DFT results

| Formula | Space group | Case | Functional | Result |
|---|---|---|---|---|
| half-Heusler YPtBi | - | - | CHGNet 0.3.0 (machine-learned potential) | lowest ω$_{opt}$(Γ) (< 0 if imaginary) 72.86 cm^-1 |
| B2 AuCd | Pm$\bar{3}$m, cubic | +2.4% biaxial strain parallel to (001) | DFT (PBE) | average DOS within approximately ±0.2 eV of the Fermi level 0.258 states/eV per atom; average band velocity magnitude at E$_{F}$ 14.63 10⁵ m/s; E(ε) − E(0) 2.406 meV atom⁻¹; average in-plane normal stress (+ tensile, − compressive) 0.620 GPa |
| CoCu$_{2}$Al$_{6}$ | P$\bar{3}$m1, trigonal | - | PET-OMat-S (machine-learned potential) | enthalpy of formation -0.23 eV/atom |
| ordered Hf$_{0.5}$Ti$_{0.5}$O$_{2}$ | Pc, monoclinic | -0.5% biaxial strain parallel to (010) | DFT (PBEsol) | E(ε) − E(0) 0.825 meV atom⁻¹; average in-plane normal stress (+ tensile, − compressive) -2.251 GPa |